Computed values

Compound  System  Functional  Change in formation energy at a hydrostatic volume change of -1.5% (charge -1, Fermi level at the valence band top) [meV]  Change in formation energy at a hydrostatic volume change of +1.5% (charge -1, Fermi level at the valence band top) [meV]  Change in formation energy at -2% biaxial strain in the (001) plane in the most favourable orientation (charge -1, Fermi level at the valence band top) [meV]  Change in formation energy at +2% biaxial strain in the (001) plane in the most favourable orientation (charge -1, Fermi level at the valence band top) [meV]  Change in formation energy at -1% strain under uniaxial stress along [110] in the most favourable orientation (charge -1, Fermi level at the valence band top) [meV]  Change in formation energy at +1% strain under uniaxial stress along [110] in the most favourable orientation (charge -1, Fermi level at the valence band top) [meV]
Si  C_Si-F_i pair, in its lowest form at each charge  HSE06  -174  166  -388  108  -148  18